DFT results

trigonal ZrAgKF6 (P312, trigonal) / r2SCAN / formation energy from the elements -3.19 eV atom⁻¹
SiSe (Cmc21) / r²SCAN+rVV10 / elastic stiffness constant C44 9.7 GPa / elastic stiffness constant C55 13.1 GPa / elastic stiffness constant C66 20.3 GPa
hexagonal In3Ni3Mg2 (P6_3/mcm, hexagonal) / r2SCAN / bare conduction-electron plasma energy Ep 3.93 eV / unscreened plasma energy (minimum over polarisation directions) 3.83 eV / first (lowest) plasmon energy 12.78 eV / quasi-static Q_LSPR (−ε1/ε2) at 633 nm 0.45 / solar absorptance of an opaque sample 36 % / luminous transmittance of a 10 nm thick film 24 %
TiNi3Al2 (P4/mmm) / r2SCAN / optical dielectric constant (real part, 633 nm) 3.4 / imaginary dielectric function ε2(633 nm) 9.1
tetragonal AgFeSrP (P4/nmm, tetragonal) / r2SCAN / average Bader charge of Sr 1.38 e / average Bader charge of Fe 0.46 e / average Bader charge of Ag -0.48 e / average Bader charge of P -1.36 e
monoclinic NpTl3Br6 (P2_1/c, monoclinic) / r²SCAN+U / magnitude of the Np spin magnetic moment with spin-orbit coupling 3.65 μ_B / net spin moment μS from a spin-orbit calculation 3.88 μB per formula unit
orthorhombic In2Ca2O5 (Ima2, orthorhombic) / r²SCAN shifted to the HSE06 gap / calculated offset of the absorption onset above the band gap 1.07 eV / optical absorption edge at 10 μm⁻¹ (direct transitions only) 4.07 eV / direct contribution to the absorption coefficient at 589 nm 0.00 per μm / maximum theoretical PV efficiency for a 0.5-micrometer-thick absorber (direct absorption only) 1.1 %
tetragonal Sn5La8P (I-4, tetragonal) / r2SCAN / net magnetization 0.00 μB per atom
tetragonal Ni7MgSb2 (I4/mmm, tetragonal) / r2SCAN / net magnetization 0.08 μB per atom
monoclinic Mn4La3CaO10 (Pc, monoclinic) / r²SCAN+U / V/N 13.9 Å^3/atom
monoclinic CuCo2Y2 (C2/c, monoclinic) / r2SCAN / mean Y Bader volume 16.1 Å³ / mean Co Bader volume 19.3 Å³ / mean Cu Bader volume 19.2 Å³
orthorhombic SnZn2 (Cmcm, orthorhombic) / r2SCAN / elastic stiffness constant C44 32.3 GPa / elastic stiffness constant C55 40.2 GPa / elastic stiffness constant C66 19.4 GPa
cubic Sr4As2Se (Fd-3m, cubic) / r²SCAN+rVV10 / mean Sr Bader volume 24.1 Å³ / mean As Bader volume 53.8 Å³ / mean Se Bader volume 65.1 Å³
C11H12N4O (C2/c) / HSE06 / calculated minimum direct band gap 4.08 eV / calculated Eg (with SOC) 4.07 eV
monoclinic V3LaSr3O12 (Cm, monoclinic) / r2SCAN / E above hull 33 meV atom⁻¹ / cohesive energy (E_coh) 6.17 eV atom⁻¹ / theoretical density 4.58 g cm⁻³
Zr3VFe8 (R3m) / r2SCAN / DOS at the Fermi level 0.82 per eV per atom